Calculated properties

An O atom (bonded to 2 In and 1 Ga; 2.78 Å from the defect) at interstitial H (charge +1; as a hydroxyl; nearest metals In at 2.5 Å, In at 2.7 Å, In at 2.7 Å, In at 2.9 Å and In at 3.0 Å) in amorphous InGaO_x (In/Ga = 3/1) was studied in HSE06 on r2SCAN geometries (remark: such values missed their lab check; a learned potential made the glass; includes a lasting rearrangement of the glass), where its ¹⁷O quadrupole coupling constant (C_Q) equals 5.34 MHz.
An O atom (bonded to 2 Ga and 1 Zn; 2.74 Å from the defect) at an O vacancy (charge +2; the missing O was bonded to 2 In and 1 Ga; nearest metals Ga at 2.0 Å, In at 2.0 Å, In at 2.9 Å, In at 3.4 Å and Ga at 3.5 Å) in non-crystalline In–Ga–Zn oxide with [In]:[Ga]:[Zn] = 1:2:1 was studied in LAK on r2SCAN geometries (remark: such values missed their lab check; a learned potential made the glass; includes a lasting rearrangement of the glass), where its ¹⁷O quadrupole coupling constant (C_Q) equals 4.33 MHz.
Within r²SCAN, an O atom (bonded to 2 In and 2 Zn; 2.79 Å from the defect) at an O vacancy holding one H (charge -1; as H on metal; the missing O was bonded to 2 In and 1 Ga; nearest metals Ga at 1.7 Å, In at 1.9 Å, Ga at 3.3 Å, Zn at 3.6 Å and In at 3.7 Å) in amorphous InGaZnO4 of low density (4.75 g/cm³) (remark: such values missed their lab check; a learned potential made the glass; it may ionize in a larger cell; metals trap two of the electrons, and in HSE06 such forms are almost never as stable as charge +1; the sign means little, as η is near 1) is found to have a ¹⁷O quadrupole coupling constant (C_Q) of -2.59 MHz and a η (EFG) of 0.95.
Within LAK on r2SCAN geometries, an O atom (neighbours Ga at 1.85 Å (which has 4 O), In at 2.15 Å (6 O), In at 2.18 Å (6 O); 3.21 Å from the defect) at an O vacancy (charge 0; the missing O was bonded to 2 In and 1 Ga; nearest metals Ga at 1.6 Å, In at 1.9 Å, In at 2.6 Å, In at 3.5 Å and In at 3.7 Å) in non-crystalline In–Ga–Zn oxide with [In]:[Ga]:[Zn] = 3:1:1 (remark: such values missed their lab check; a learned potential made the glass; it may ionize in a larger cell) is found to have a ¹⁷O quadrupole coupling constant (C_Q) of 2.94 MHz and a η (EFG) of 0.80.
An O atom (bonded to 3 Ga at 1.91 Å) in non-crystalline In–Ga–Zn oxide with [In]:[Ga]:[Zn] = 1:3:6 (defect-free, melt-quenched sample 3) was studied in HSE06 on r2SCAN geometries (remark: such values missed their lab check; a learned potential made the glass), where its ¹⁷O quadrupole coupling constant (C_Q) equals 5.82 MHz.
Within r²SCAN, an O atom (bonded to 1 In and 3 Zn; 2.91 Å from the defect) at interstitial H (charge +1; as a hydroxyl; nearest metals Ga at 2.5 Å, Zn at 2.5 Å, Zn at 2.5 Å, Zn at 2.6 Å and Zn at 2.9 Å) in non-crystalline In–Ga–Zn oxide with [In]:[Ga]:[Zn] = 1:1:4 (remark: such values missed their lab check; a learned potential made the glass) is found to have a ¹⁷O quadrupole coupling constant (C_Q) of 1.54 MHz and a η (EFG) of 0.85.
An O atom (bonded to 3 In and 1 Zn; 2.91 Å from the defect) at an O vacancy (charge +2; the missing O was bonded to 2 In and 1 Zn; nearest metals Zn at 2.0 Å, In at 2.3 Å, In at 2.6 Å, Ga at 3.2 Å and Zn at 3.3 Å) in non-crystalline In–Ga–Zn oxide with [In]:[Ga]:[Zn] = 3:1:2 was studied in HSE06 on r2SCAN geometries (remark: such values missed their lab check; a learned potential made the glass), where its ¹⁷O quadrupole coupling constant (C_Q) equals -2.04 MHz.
Within r²SCAN, an O atom (bonded to 1 In and 2 Zn; 2.87 Å from the defect) at an O vacancy (charge +2; the missing O was bonded to 3 In and 1 Zn; nearest metals In at 2.1 Å, Zn at 2.5 Å, In at 2.6 Å, In at 2.6 Å and In at 3.5 Å) in amorphous InZnO_x (In/Zn = 1/1) (remark: such values missed their lab check; a learned potential made the glass; includes a lasting rearrangement of the glass; the sign means little, as η is near 1) is found to have a ¹⁷O quadrupole coupling constant (C_Q) of 4.23 MHz and a η (EFG) of 0.92.
Within r²SCAN, an O atom (bonded to 2 In and 2 Zn; 2.68 Å from the defect) at an O vacancy holding two H (charge 0; as two H on metals; the missing O was bonded to 2 In and 1 Ga; nearest metals Ga at 1.8 Å, In at 2.1 Å, Zn at 3.0 Å, In at 3.2 Å and Zn at 3.4 Å) in non-crystalline In–Ga–Zn oxide with [In]:[Ga]:[Zn] = 5:1:6 (remark: such values missed their lab check; a learned potential made the glass; includes a lasting rearrangement of the glass) is found to have a ¹⁷O quadrupole coupling constant (C_Q) of -2.41 MHz and a η (EFG) of 0.57.
An O atom (bonded to 4 In; 3.66 Å from the defect) at interstitial H (charge -1; as a hydroxyl; nearest metals Ga at 2.4 Å, In at 2.4 Å, Zn at 2.6 Å, In at 2.8 Å and In at 3.1 Å) in amorphous In-Ga-Zn oxide (In:Ga:Zn = 10:1:1) was studied in LAK on r2SCAN geometries (remark: such values missed their lab check; a learned potential made the glass; metals trap two of the electrons, and in HSE06 such forms are almost never as stable as charge +1; includes a lasting rearrangement of the glass), where its ¹⁷O quadrupole coupling constant (C_Q) equals 2.53 MHz.
Within LAK on r2SCAN geometries, an O atom (bonded to 4 Zn; 3.18 Å from the defect) at an O vacancy holding one H (charge +1; as H on metal; the missing O was bonded to 1 In and 3 Zn; nearest metals Zn at 1.9 Å, Zn at 1.9 Å, Zn at 2.5 Å, In at 2.7 Å and In at 3.3 Å) in amorphous InZnO_x (In/Zn = 1/3) (remark: such values missed their lab check; a learned potential made the glass; the structure isn't a minimum in HSE06) is found to have a ¹⁷O quadrupole coupling constant (C_Q) of 2.48 MHz.
Within r²SCAN, an O atom (bonded to 1 In, 1 Ga and 2 Zn; 3.84 Å from the defect) at interstitial H (charge +1; as a hydroxyl; nearest metals Zn at 2.5 Å, In at 2.6 Å, Ga at 2.6 Å, In at 3.3 Å and Ga at 3.4 Å) in non-crystalline In–Ga–Zn oxide with [In]:[Ga]:[Zn] = 4:2:3 (remark: such values missed their lab check; a learned potential made the glass; includes a lasting rearrangement of the glass) is found to have a ¹⁷O quadrupole coupling constant (C_Q) of 1.25 MHz and a η (EFG) of 0.65.
Within r2SCAN with semicore states, an O atom (bonded to 2 In, 1 Ga and 1 Zn at 1.92 to 2.35 Å) in non-crystalline In–Ga–Zn oxide with [In]:[Ga]:[Zn] = 2:2:1 (defect-free, melt-quenched sample 3) (remark: such values missed their lab check; a learned potential made the glass) is found to have a ¹⁷O quadrupole coupling constant (C_Q) of -2.90 MHz.
An O atom (bonded to 1 In and 2 Ga at 1.81 to 2.16 Å) (the lower in coupling of 2 such) in amorphous InGaO_x (In/Ga = 1/1) (defect-free, melt-quenched sample 4) was studied in r2SCAN with semicore states (remark: such values missed their lab check; a learned potential made the glass), where its ¹⁷O quadrupole coupling constant (C_Q) equals 3.97 MHz.
Within LAK on r2SCAN geometries, an O atom (bonded to 1 Ga and 3 Zn; 2.87 Å from the defect) at an O vacancy (charge 0; the missing O was bonded to 2 Ga and 1 Zn; nearest metals Ga at 1.4 Å, Ga at 1.4 Å, Zn at 2.1 Å, In at 3.1 Å and Zn at 3.2 Å) in non-crystalline In–Ga–Zn oxide with [In]:[Ga]:[Zn] = 1:1:2 (remark: such values missed their lab check; a learned potential made the glass) is found to have a ¹⁷O quadrupole coupling constant (C_Q) of -2.54 MHz.
An O atom (bonded to 3 Ga; 3.83 Å from the defect) at interstitial H (charge -1; as H on metal; nearest metals Ga at 1.6 Å, Ga at 2.0 Å, Ga at 2.7 Å, Ga at 2.8 Å and Ga at 3.2 Å) in Ga₂O₃ in the amorphous state was studied in LAK on r2SCAN geometries (remark: such values missed their lab check; a learned potential made the glass; usually not the lowest form at this charge), where its ¹⁷O quadrupole coupling constant (C_Q) equals 5.23 MHz.
Within r²SCAN, an O atom (of a hydroxyl; neighbours Ga at 1.86 Å (which has 4 O), Zn at 1.93 Å (4 O); H at 0.994 Å; 0.99 Å from the defect) at interstitial H (charge -1; as a hydroxyl; nearest metals Ga at 2.4 Å, Zn at 2.6 Å, In at 2.8 Å, In at 2.9 Å and Ga at 3.2 Å) in non-crystalline In–Ga–Zn oxide with [In]:[Ga]:[Zn] = 1:4:1 (remark: such values missed their lab check; a learned potential made the glass; metals trap two of the electrons, and in HSE06 such forms are almost never as stable as charge +1) is found to have a ¹⁷O quadrupole coupling constant (C_Q) of 6.41 MHz and a η (EFG) of 0.39.
An O atom (bonded to 3 In and 1 Zn; 2.94 Å from the defect) at an O vacancy holding one H (charge -1; as H on metal; the missing O was bonded to 1 In, 1 Ga and 2 Zn; nearest metals In at 1.8 Å, Zn at 2.0 Å, Zn at 2.3 Å, Ga at 2.7 Å and Ga at 3.5 Å) in non-crystalline In–Ga–Zn oxide with [In]:[Ga]:[Zn] = 2:1:1 was studied in r²SCAN (remark: such values missed their lab check; a learned potential made the glass; it may ionize in a larger cell; metals trap two of the electrons, and in HSE06 such forms are almost never as stable as charge +1), where its ¹⁷O quadrupole coupling constant (C_Q) equals -2.22 MHz and its η (EFG) equals 0.46.
An O atom (bonded to 1 In and 3 Zn; 3.92 Å from the defect) at interstitial H (charge +1; as a hydroxyl; nearest metals Zn at 2.5 Å, Zn at 2.6 Å, In at 2.6 Å, In at 2.6 Å and Zn at 2.8 Å) in amorphous InZnO_x (In/Zn = 1/2) was studied in HSE06 on r2SCAN geometries (remark: such values missed their lab check; a learned potential made the glass), where its ¹⁷O quadrupole coupling constant (C_Q) equals 1.80 MHz.
An O atom (bonded to 3 In at 2.05 to 2.16 Å) in amorphous In-Ga-Zn oxide (In:Ga:Zn = 2:3:1) (defect-free, quenched sample 2) was studied in r2SCAN with semicore states (remark: such values missed their lab check; a learned potential made the glass), where its ¹⁷O quadrupole coupling constant (C_Q) equals 5.84 MHz.
An O atom (bonded to 4 In; 2.82 Å from the defect) at an O vacancy (charge +2; the missing O was bonded to 3 In and 1 Ga; nearest metals In at 2.2 Å, Ga at 2.2 Å, In at 2.4 Å, In at 2.7 Å and Zn at 3.0 Å) in non-crystalline In–Ga–Zn oxide with [In]:[Ga]:[Zn] = 4:1:1 was studied in HSE06 on r2SCAN geometries (remark: such values missed their lab check; a learned potential made the glass; includes a lasting rearrangement of the glass), where its ¹⁷O quadrupole coupling constant (C_Q) equals 4.11 MHz.
Within r²SCAN, an O atom (bonded to 2 In and 2 Zn; 3.07 Å from the defect) at an O vacancy holding one H (charge +1; as H on metal; the missing O was bonded to 3 In and 1 Zn; nearest metals Zn at 1.6 Å, In at 2.1 Å, In at 2.6 Å, Zn at 3.0 Å and In at 3.0 Å) in amorphous In-Ga-Zn oxide (In:Ga:Zn = 5:1:3) (remark: such values missed their lab check; a learned potential made the glass) is found to have a ¹⁷O quadrupole coupling constant (C_Q) of -2.57 MHz and a η (EFG) of 0.42.